Computed values

Crystal  System  Theory  Remark  Initial-state ΔBE(O 1s) vs. the O mean in the defect-free film [eV]  ΔEB(O 1s, initial state) with respect to the same site in the defect-free cell [eV]
melt-quenched amorphous InGaZnO4 (quench rate 270 K/ps)  O atom (bonded to 2 In, 1 Ga and 1 Zn; 2.72 Å from the defect) at an O vacancy (charge +2; the missing O was bonded to 2 In and 2 Zn; nearest metals In at 2.2 Å, In at 2.4 Å, Zn at 2.7 Å, Zn at 2.9 Å and Zn at 3.1 Å)  DFT-r2SCAN  not checked against measurements; a learned potential made the glass; without the cell's charged background, about 0.2 eV higher per unit of positive charge; with the core hole its sign may differ  0.04  0.44
amorphous gallium zinc oxide with an atomic Ga:Zn ratio of 1:1  O atom (bonded to 1 Ga and 2 Zn; 2.76 Å from the defect) at an O vacancy holding one H (charge -1; as H on metal; the missing O was bonded to 2 Ga and 2 Zn; nearest metals Ga at 1.5 Å, Ga at 1.6 Å, Zn at 1.9 Å, Zn at 2.4 Å and Zn at 2.9 Å)  DFT-r2SCAN  not checked against measurements; a learned potential made the glass; metals trap two of the electrons, and in HSE06 such forms are almost never as stable as charge +1; without the cell's charged background, about 0.2 eV higher per unit of positive charge; with the core hole its sign may differ  -0.51  -0.35
amorphous gallium zinc oxide with an atomic Ga:Zn ratio of 2:1  O atom (bonded to 1 Ga and 2 Zn; 3.00 Å from the defect) at an O vacancy holding two H (charge +2; as one H on metal and a hydroxyl; the missing O was bonded to 3 Ga; nearest metals Ga at 1.6 Å, Ga at 2.0 Å, Ga at 2.3 Å, Zn at 3.1 Å and Ga at 3.2 Å)  DFT-r2SCAN  not checked against measurements; a learned potential made the glass; without the cell's charged background, about 0.2 eV higher per unit of positive charge; with the core hole its sign may differ  0.33  0.25
amorphous indium gallium zinc oxide with an atomic ratio of In:Ga:Zn = 4:1:1  O atom (bonded to 2 In and 1 Zn; 3.72 Å from the defect) at an O vacancy holding two H (charge +2; as one H on metal and a hydroxyl; the missing O was bonded to 3 In and 1 Zn; nearest metals Zn at 1.9 Å, In at 2.1 Å, In at 2.2 Å, In at 2.4 Å and In at 3.6 Å)  DFT-r2SCAN  not checked against measurements; a learned potential made the glass; without the cell's charged background, about 0.2 eV higher per unit of positive charge; with the core hole its sign may differ  -0.03  0.09
amorphous In-Ga-Zn oxide (In:Ga:Zn = 1:2:1)  O atom (bonded to 1 In and 2 Ga; 2.95 Å from the defect) at an O vacancy (charge 0; the missing O was bonded to 1 In, 1 Ga and 1 Zn; nearest metals Ga at 1.6 Å, Zn at 1.8 Å, In at 2.0 Å, Zn at 3.4 Å and Ga at 3.5 Å)  DFT-r2SCAN  not checked against measurements; a learned potential made the glass; with the core hole its sign may differ  -0.11  -0.04
amorphous indium gallium zinc oxide with an atomic ratio of In:Ga:Zn = 1:4:1  O atom (bonded to 2 Ga and 1 Zn; 3.23 Å from the defect) at an O vacancy holding one H (charge +1; as H on metal; the missing O was bonded to 1 In and 2 Ga; nearest metals Ga at 1.7 Å, Ga at 1.9 Å, In at 2.2 Å, Ga at 3.4 Å and In at 3.4 Å)  DFT-r2SCAN  not checked against measurements; a learned potential made the glass; without the cell's charged background, about 0.2 eV higher per unit of positive charge; with the core hole its sign may differ  0.30  0.10
amorphous indium zinc oxide with an atomic In:Zn ratio of 1:3  O atom (bonded to 1 In and 3 Zn; 2.59 Å from the defect) at an O vacancy holding one H (charge -1; as H on metal; the missing O was bonded to 1 In and 3 Zn; nearest metals Zn at 1.5 Å, Zn at 1.7 Å, Zn at 1.8 Å, Zn at 2.6 Å and Zn at 2.9 Å)  DFT-r2SCAN  not checked against measurements; a learned potential made the glass; metals trap two of the electrons, and in HSE06 such forms are almost never as stable as charge +1; without the cell's charged background, about 0.2 eV higher per unit of positive charge; with the core hole its sign may differ  -0.14  -0.21
amorphous In-Ga-Zn oxide (In:Ga:Zn = 1:1:4)  O atom (bonded to 1 Ga and 3 Zn; 3.79 Å from the defect) at interstitial H (charge -1; as a hydroxyl; nearest metals Ga at 2.5 Å, Zn at 2.6 Å, Zn at 2.6 Å, In at 2.6 Å and Zn at 2.7 Å)  DFT-r2SCAN  not checked against measurements; a learned potential made the glass; it may ionize in a larger cell; metals trap two of the electrons, and in HSE06 such forms are almost never as stable as charge +1; without the cell's charged background, about 0.2 eV higher per unit of positive charge; with the core hole its sign may differ  0.17  -0.02
amorphous indium gallium zinc oxide with an atomic ratio of In:Ga:Zn = 2:1:1  O atom (bonded to 2 In and 2 Zn; 2.62 Å from the defect) at an O vacancy holding one H (charge +1; as H on metal; the missing O was bonded to 1 In, 1 Ga and 2 Zn; nearest metals In at 1.9 Å, Zn at 2.0 Å, Zn at 2.1 Å, Ga at 2.2 Å and Ga at 3.6 Å)  DFT-r2SCAN  not checked against measurements; a learned potential made the glass; without the cell's charged background, about 0.2 eV higher per unit of positive charge; with the core hole its sign may differ  0.04  -0.05
amorphous indium zinc oxide with an atomic In:Zn ratio of 5:1  O atom (bonded to 4 In; 3.37 Å from the defect) at an O vacancy holding two H (charge +2; as one H on metal and a hydroxyl; the missing O was bonded to 3 In; nearest metals In at 2.1 Å, In at 2.1 Å, In at 2.3 Å, In at 3.4 Å and In at 3.6 Å)  DFT-r2SCAN  not checked against measurements; a learned potential made the glass; includes a lasting rearrangement of the glass; without the cell's charged background, about 0.2 eV higher per unit of positive charge; with the core hole its sign may differ  0.04  0.07
amorphous indium gallium zinc oxide with an atomic ratio of In:Ga:Zn = 2:3:1  O atom (bonded to 2 In and 1 Ga; 2.56 Å from the defect) at an O vacancy holding two H (charge +2; as one H on metal and a hydroxyl; the missing O was bonded to 1 In and 2 Ga; nearest metals Ga at 2.0 Å, In at 2.0 Å, Ga at 2.5 Å, Zn at 3.5 Å and Ga at 3.5 Å)  DFT-r2SCAN  not checked against measurements; a learned potential made the glass; without the cell's charged background, about 0.2 eV higher per unit of positive charge; with the core hole its sign may differ  -0.46  0.22
amorphous indium gallium zinc oxide with an atomic ratio of In:Ga:Zn = 3:1:1  O atom (bonded to 3 In and 1 Zn; 3.75 Å from the defect) at an O vacancy (charge 0; the missing O was bonded to 3 In and 1 Ga; nearest metals In at 2.1 Å, In at 2.1 Å, Ga at 2.2 Å, In at 2.4 Å and In at 2.6 Å)  DFT-r2SCAN  not checked against measurements; a learned potential made the glass; it may ionize in a larger cell; with the core hole its sign may differ  0.19  0.22
amorphous In-Ga-Zn oxide (In:Ga:Zn = 1:1:2)  O atom (bonded to 1 In, 1 Ga and 1 Zn; 3.01 Å from the defect) at an O vacancy (charge 0; the missing O was bonded to 2 In and 2 Zn; nearest metals Zn at 1.7 Å, In at 2.2 Å, In at 2.6 Å, Zn at 3.0 Å and Ga at 3.1 Å)  DFT-r2SCAN  not checked against measurements; a learned potential made the glass; with the core hole its sign may differ  0.20  0.60
a-In2O3  O atom (bonded to 4 In; to 3 In without the defect; 2.68 Å from the defect) at interstitial H (charge -1; as a hydroxyl; nearest metals In at 2.4 Å, In at 2.5 Å, In at 2.6 Å, In at 2.8 Å and In at 3.1 Å)  DFT-r2SCAN  not checked against measurements; a learned potential made the glass; the structure isn't a minimum in HSE06; metals trap two of the electrons, and in HSE06 such forms are almost never as stable as charge +1; includes a lasting rearrangement of the glass; without the cell's charged background, about 0.2 eV higher per unit of positive charge; with the core hole its sign may differ  -0.11  0.04
amorphous In-Ga oxide (In:Ga = 3:1)  O atom (bonded to 4 In; 3.24 Å from the defect) at an O vacancy (charge +2; the missing O was bonded to 3 In and 1 Ga; nearest metals In at 2.4 Å, In at 2.4 Å, In at 2.7 Å, Ga at 3.0 Å and Ga at 3.5 Å)  DFT-r2SCAN  not checked against measurements; a learned potential made the glass; includes a lasting rearrangement of the glass; without the cell's charged background, about 0.2 eV higher per unit of positive charge; with the core hole its sign may differ  -0.05  -0.24